Computed values

At the GW (G₀W₀@r²SCAN) level, Ag₂CaSe₄Sn (I4̄2m, no. 121) (at the lattice parameters of CaAg₂SnS₄) shows a calculated energy gap of 1.86 eV.